Computed values

DFT (r2SCAN) predicts that YMg2In [P4/mmm] has an imaginary part of the interband dielectric function at 3 eV of 10 and an imaginary part of the interband dielectric function at 5 eV of 6.6.
DFT (r2SCAN) predicts that Al₆GaZn₅ [C2/m, No. 12] has an ε_1 at 633 nm of -30 and an imaginary part of the dielectric constant at a wavelength of 633 nm of 38.
DFT (r2SCAN) predicts that Sn₂Zr₂Hf₃ [C2/m, No. 12] has a bulk resistivity times mean free path along the axis where the product is largest of 30.0 ×10⁻¹⁶ Ω m².
DFT (r2SCAN) predicts that In₂PbS₄ [Pnma, No. 62] has an energy offset between the first and second valence bands of 0.00 eV.
DFT (r2SCAN) gives Nb4Cr5MnFe2 [Amm2] a V_zz(Mn) of -1.84 ×10²¹ V/m², an EFG asymmetry parameter η at the Mn site of 0.09, a Mn NQCC (absolute value) of 14.7 MHz, a max. NQR freq. (Mn) of 4.40 MHz, a V_zz(Fe) of -2.21 ×10²¹ V/m² and an EFG asymmetry parameter η at the Fe site of 0.26.
r²SCAN shifted to the HSE06 gap predicts that K₂Ca(SO₄)₂·H₂O [P2₁/m, No. 11] has an index of refraction at 589 nm for light polarized 5° from the c-axis of 1.56, a RI at 589 nm (along b) of 1.56 and a refractive index (589 nm, nearly ⊥ bc plane) of 1.57.
DFT (r2SCAN) predicts that SnNbTa [I4mm, No. 107] has a NN Ta–Nb separation of 2.87 Å and a NN Nb–Sn separation of 2.96 Å.
hybrid DFT (HSE06) gives CaFeVP₄O₁₄ [P1, No. 1] a calculated bandgap energy of 2.78 eV.
r²SCAN+U gives SnSc₂MnO₆ [R3, No. 146] a mean Bader atomic volume of manganese of 10.4 Å^3, a mean Bader atomic volume of scandium of 8.5 Å^3, a mean Bader atomic volume of tin of 10.3 Å^3 and a mean Bader atomic volume of oxygen of 13.5 Å^3.
DFT (r2SCAN) predicts that GaHf₃ [Cmcm, No. 63] has an average partial charge on hafnium by Bader partitioning of 0.53 e and an average partial charge on gallium by Bader partitioning of -1.60 e.
DFT (r2SCAN) gives IrGaCa₂O₆ [P2₁/c, No. 14] a B/G of 2.31, a compressional wave velocity of 6.63 km s⁻¹, a transverse elastic wave velocity v_t of 3.47 km s⁻¹, a mean sound velocity v_m of 3.88 km s⁻¹, a Debye temperature (Θ_D) of 517 K and a minimum phonon thermal conductivity of 1.5 W m⁻¹ K⁻¹.
r²SCAN+U gives Bi3NiMn2O9 [C2/c] a V_zz(Ni) of 2.34 ×10²¹ V/m², an EFG asymmetry parameter η at the Ni site of 0.09, a Ni NQCC (absolute value) of 9.16 MHz, a max. NQR freq. (Ni) of 4.58 MHz, a V_zz(Mn) of 1.77 ×10²¹ V/m² and an EFG asymmetry parameter η at the Mn site of 0.38.